First-principles data

DFT-PBEsol gives PtPdSi2(010) surface [No. 31] (film 5.6 angstroms in thickness) a density of states within about 0.2 eV of the Fermi level of 0.573 states/eV per atom.
DFT-PBEsol gives CuAu-type MgIn(110) surface (film 11.6 angstroms in thickness) a computed band gap of 0.00 eV.
vdW-DF-cx predicts that β-quartz GeO2 [No. 180] has an electron effective mass of 0.69 electron masses.
BLYP+D3(BJ) predicts that Li16SBr11Cl4 [P1] (remark: doubtful) has a largest spin moment on one atom of 0.652 μB.
DFT-PBEsol predicts that ZrPtGe2(010) surface [No. 31] (film 12.5 angstroms in thickness) has a computed band gap of 0.00 eV.
DFT-PBE gives Sr2CuO4(001) surface [No. 139] (film 18.6 angstroms in thickness) a work function of 3.82 eV.
DFT (r2SCAN) gives W2MoCrN4(010) surface [No. 8] (film 7.1 angstroms in thickness) a magnetic moment of 0.23 μB per atom.
DFT-PBEsol predicts that Hf3VSi4Ge4 [No. 21] has a formation energy of -0.50 eV per atom.